| Crystal | System | Functional | Remark | Zinc-67 quadrupolar coupling C_Q [MHz] |
|---|---|---|---|---|
| glassy InGaZnO4 | Zn atom (bonded to 5 O and 1 H; to 5 O without the defect; 1.84 Å from the defect) at an O vacancy holding two H (charge 0; as two H on metals; the missing O was bonded to 1 In and 2 Ga; nearest metals Ga at 2.0 Å, Ga at 2.0 Å, In at 2.4 Å, Zn at 2.9 Å and Zn at 3.0 Å) | LAK on r2SCAN geometries | such values missed their lab check; a learned potential made the glass | -15.6 |